| Formula | Space group | Case | Functional | Remark | Isotropic ²⁹Si hyperfine coupling a [MHz] | Axial ²⁹Si hyperfine coupling b (A∥ = a + 2b) [MHz] |
|---|---|---|---|---|---|---|
| diamond cubic silicon | Fd-3m, cubic | Pt–N defect pair (Pt(Si)–N(Si)), charge 0, spin 1/2, about C1 symmetry, nucleus: Si with 4 Si at 2.35 to 2.36 Å, 5.98 Å from the atom with the most spin | DD-PBE0 on HSE06 geometries | this charge is never the stable one; the isotropic part lacks core polarization | -28.3 | -3.94 |
| 4H-silicon carbide | - | native Si interstitial (Si(i)), 4H polytype, charge -1, spin 1/2, about C1 symmetry, nucleus: Si with 2 C at 1.79 to 1.85 Å and 3 Si at 2.04 to 2.48 Å, part of the defect and with the most spin | DD-PBE0 on HSE06 geometries | this charge is never the stable one; the isotropic part lacks core polarization | -184 | -54.2 |
| quartz (silica) | P3221, trigonal | Pt at the Si position (Pt(Si)), charge +1, spin 1/2, about C2 symmetry, nucleus: Si with 4 O at 1.59 to 1.68 Å, 3.15 Å from the atom with the most spin, mean of 2 alike | HSE06 | the ground state is unsure; the isotropic part lacks core polarization | 9.28 | -0.31 |
| Si2N2O | Cmc21 | vacancy of Si next to interstitial H, charge -2, spin 1/2, about C1 symmetry, nucleus: Si with 3 N at 1.63 to 1.77 Å and 1 O at 1.67 Å, 4.58 Å from the atom with the most spin | DD-PBE0 on HSE06 geometries | the isotropic part lacks core polarization | -6.14 | -0.74 |
| beta-silicon nitride | - | H–Ti defect pair (H(i)–Ti(Si)), charge 0, spin 1/2, about Cs symmetry, nucleus: Si with 4 N at 1.67 to 1.75 Å, 3.02 Å from the atom with the most spin, mean of 2 alike | DD-PBE0 on HSE06 geometries | the isotropic part lacks core polarization | -14.3 | -1.26 |
| zircon-type hafnium silicate | - | Al at the Si position (Al(Si)), charge 0, spin 1/2, about Cs symmetry, nucleus: Si with 4 O at 1.62 to 1.64 Å, 3.95 Å from the atom with the most spin | r2SCAN on HSE06 geometries | a lower, rearranged state exists; the isotropic part lacks core polarization | 1.13 | -0.17 |
| sapphire (alumina) | - | vacancy–Si defect pair (V(O)–Si(Al)), charge -2, spin 1/2, about C1 symmetry, nucleus: Si with 1 O at 1.90 Å, part of the defect and with the most spin | HSE06 | the isotropic part lacks core polarization | -763 | -73.8 |